Calculated properties

InGa4N4Sb (Cm) by r²SCAN → ⟨d⟩ from the N site to its 4 NNs 2.048 Å
GaAl5P4N2 (Cm) by r²SCAN → ⟨d⟩ from the N site to its 4 NNs 2.019 Å
In3Ga2N2As3 (Cm) by r²SCAN → ⟨d⟩ from the N site to its 4 NNs 2.169 Å
In3Ga4NAs6 (Cm) by r²SCAN → ⟨d⟩ from the N site to its 4 NNs 2.200 Å
Al3In2N2Sb3 (Cm) by r²SCAN → ⟨d⟩ from the N site to its 4 NNs 2.143 Å
In6PN2Sb3 (Cm) by r²SCAN → ⟨d⟩ from the N site to its 4 NNs 2.378 Å